Computed values

Compound; Space group; Case; Theory; Remark; Result
cubic BaTiO3; #221; -; PBEsol; doubtful; hole effective mass (harmonic mean over directions) 1.129 mₑ
Lu1 N8 O6 Si6 Y3; #8; -; PBEsol; -; hole effective mass (harmonic mean over directions) 1.481 mₑ
Na1 P1 Sn1; #186; +1% biaxial strain in the (10-10) plane; PBE; doubtful; hole effective mass (harmonic mean over directions) 0.458 mₑ
HfGe2TiO8; C2/m; +2% biaxial strain in the (010) plane, other dimensions held; PBEsol; -; "hole effective mass (harmonic mean over directions) 1.929 mₑ; strain energy E_s 11.29 meV/atom; average of the two in-plane principal stresses (tension taken as positive) 8.548 GPa"
MgZnF4; Cmmm; -; r2SCAN; doubtful; hole effective mass (harmonic mean over directions) 2.286 mₑ
monoclinic GaAlO3; #12; -3% biaxial strain in the (001) plane; AM05; -; hole effective mass (harmonic mean over directions) 2.432 mₑ
O9 Pb3 Sn2 Zr1; #65; -; PBEsol; doubtful; hole effective mass (harmonic mean over directions) 1.734 mₑ
BaSrHf2O6; P4/mmm; -; r2SCAN; doubtful; hole effective mass (harmonic mean over directions) 1.256 mₑ
Ba2 Bi1 O6 Ta1; #148; +2% biaxial strain in the (0001) plane; PBE; doubtful; hole effective mass (harmonic mean over directions) 0.455 mₑ
matlockite-type SrFCl; -; -1.5% uniaxial strain along [100]; PBEsol; -; "hole effective mass (harmonic mean over directions) 1.418 mₑ; strain energy E_s 1.086 meV/atom; axial stress under uniaxial loading (tensile positive) -1.073 GPa"
K4 Pb1 Te3; #140; -; r2SCAN; -; hole effective mass (harmonic mean over directions) 0.235 mₑ
α-Si3N4; -; -; GFN1-xTB (tight binding); doubtful; hole effective mass (harmonic mean over directions) 2.507 mₑ